With r2SCAN+SOC, we obtain for a neutral Mg vacancy in BaMg4Ge3 (space group P4/mmm) (32-atom cell, from the pure elements) (remark: doubtful: it includes the strain energy of another functional's geometry) a formation enthalpy of 1.4 eV.
Calculations on MgZr2Mo(1 1 0) (space group P4/mmm, #123) (7.2 Å film) with DFT (LDA) (remark: doubtful: it includes the strain energy of another functional's geometry) yield a surface energy of 1.8 J/m^2.
Calculations on CdHg3O4 (space group Pm) with r2SCAN+D3(BJ) yield a calculated density of 10.53 g/cm^3, a ⟨dNN⟩ of 2.077 Å, a lattice parameter along the a axis of 3.478 Å, a cell parameter along the b axis of 5.216 Å, a unit-cell parameter c of 6.873 Å and a ∠(a, c) of the conventional cell of 100.2 °.
With DFT-PBEsol, we obtain for the neutral Cd self-interstitial in ordered Cd0.75Hg0.25Se0.75Te0.25 (space group P3m1, #156) (32-atom cell) a computed electronic gap between occupied and empty levels of 0.000 eV.
With DFT (LDA), we obtain for neutral antisite P on the As sublattice (site 1 of 2) in ordered GaP0.75As0.25 (space group R3m, #160) (48-atom cell) a computed largest energy gap near the Fermi level of 1.198 eV and a computed electronic gap between occupied and empty levels of 1.198 eV. When GaP0.75As0.25 (alloy, F-43m) is measured, the band gap is 2.12 eV (300 K, indirect, single-crystal epitaxial film, optical measurement).
With DFT-HSE06, we obtain for Ir5Pt(1 1 0) (space group P4/mmm, #123) (7.7 Å film) (remark: doubtful: it includes the strain energy of another functional's geometry) a surface energy of 3.2 J/m^2.
With DFT-PBEsol, we obtain for ScAl2B3N6 (space group Cm) a ΔEf of -1.0 eV atom⁻¹.
Calculations on Zr5AgIn4 (space group P4/mmm, #123) with DFT-PBEsol yield a B0 of 107 GPa.
With rVV10, we obtain for a two-dimensional (2D) nanosheet of GeAs2 (space group Pbam, #55) (2 layers) a directionally averaged hole effective mass (harmonic mean) of 0.438 m0.
With DFT-HSE06, we obtain for Pt8Cu (space group I4/mmm) a B0 of 262 GPa.
Calculations on WPt2(0 1 0) (space group Immm, #71) (3.9 Å film) with mTASK yield a density of states within about 0.2 eV of the Fermi energy of 1.018 states/eV per atom.
With EAM (force field), we obtain for Pd4Au2Cu5 (space group C2/m, #12) a volume of 14 Å³/atom.